Simulation summary

Formula; Symmetry; System; Method; Remark; CBM depth below vacuum [eV]
monoclinic C6H10Cu2N20; No. 14; (010) surface, terminated by H over NH2, from the bulk band edges; r2SCAN+rVV10; -; 4.50
La2SiO5; C2/c; (20-1) surface, ending in half a plane of O over O, from the bulk band edges; HSE06; -; 0.66
orthorhombic Ba3Ti2O7; No. 42; (250) surface, terminated by BaO2 (out of Ba3Ti2O7) over BaTiO2 (out of Ba3Ti2O7), Ba2TiO5 (out of Ba3Ti2O7), Ba2Ti2O5 (out of Ba3Ti2O7) and Ba3Ti2O7, from the bulk band edges; r2SCAN; -; 2.05
hexagonal YGaO3; No. 185; (10-10) surface, terminated by O over YGaO, O and YGaO3, from the bulk band edges; HSE06; -; 1.81
monoclinic GaTaO4; No. 12; (100) surface, terminated by O over Ga, O and O, from the bulk band edges; r2SCAN; -; 3.20
hexagonal CsNdO2; No. 194; (0001) surface, terminated by half a plane of Cs over O, from the bulk band edges; HSE06; 4f levels left out; -1.47
monoclinic Ba2MgAl2As4; No. 12; (001) surface, terminated by Ba over As, from the bulk band edges; HSE06; The ionisation energy lies outside the usual range, so it may be wrong; 0.72
tetragonal Ga4GeSb2Te; No. 121; (101) surface, terminated by half a plane of Te over Ga, from the bulk band edges; r2SCAN+rVV10; -; 4.32
cubic Al4SbAs3; No. 215; (110) surface, terminated by Al2SbAs over Al2As2, from the bulk band edges; r2SCAN+rVV10; -; 4.40
cubic ThPtSn; No. 216; (110) surface, terminated by ThPtSn over ThPtSn, from the bulk band edges; HSE06; -; 3.00
rhombohedral HoOF; -; (01-12) surface, terminated by OF over Ho, from the bulk band edges; HSE06; 4f levels left out; 0.88
Hf3TiO8; P-1; (010) surface, ending in 2 O over 2 O and 2 Hf, from the bulk band edges; r2SCAN; -; 4.27
Sr2PbO4; Pbam; (101) surface, ending in O over O, from the bulk band edges; HSE06; -; 2.70
monoclinic K2Y4Cu4Se9; No. 12; (20-1) surface, terminated by K over half a plane of Se, Se, Cu and YCu, from the bulk band edges; r2SCAN; -; 2.18
tetragonal Sr3AlO4F; No. 140; (100) surface, terminated by Sr over 2 O, from the bulk band edges; HSE06; -; -0.99
cubic Rb2SiF6; No. 225; (111) surface, terminated by Rb over 3 F, from the bulk band edges; r2SCAN; -; -0.17
monoclinic Na3BS3; No. 15; (11-1) surface, terminated by S over Na, from the bulk band edges; HSE06; -; 1.87
triclinic C11H18CdO10; No. 2; (100) surface, terminated by O (out of H2O) over H (out of CH2), H (out of HO), CO2 (out of CHO2), H (out of CHO2), O (out of HO), CH (out of CH2), 2 H (out of H2O) and 2 C, from the bulk band edges; r2SCAN+rVV10; -; 1.99
LaMg2ZnP3; P63/mmc; (0001) surface, ending in half a plane of ZnP over Mg, from the bulk band edges; r2SCAN; -; 3.49
layered hexagonal MgMoN2; -; (10-10) surface, terminated by Mo (out of MoN2) over 2 N (out of MoN2) and 2 Mg, from the bulk band edges; r2SCAN; -; 2.18
monoclinic HfSe2S; No. 11; (100) surface, terminated by Se over S, from the bulk band edges; r2SCAN+rVV10; -; 4.81
tetragonal Ga4SnSb2Se; No. 121; (110) surface, terminated by half a plane of Ga2Sb2 over Ga2SnSe, from the bulk band edges; HSE06; -; 4.33
natrotantite (Na2Ta4O11); -; (10-14) surface, terminated by 2 O over Ta2O, from the bulk band edges; r2SCAN; -; 3.82
monoclinic C12H16CuN4O4; No. 14; (010) surface, terminated by half a plane of H over H, H, H, O, CO, C, C2H3, C, N, CuC2H2N2, N, C, C2H3, C, CO, O, H, H, H, 2 H and H, from the bulk band edges; HSE06; -; 2.09